formula & symmetry & theory & remark & ΔH_mix relative to TiAg2 (P4/nmm) and TiAu2 (P4/nmm) [meV/atom] \\
\hline
Ti4Ag3Au5 & Imm2 & PET-OMat-S (machine-learned potential) & doubtful: the cell and its end members may not have kept one structure & -8.495 \\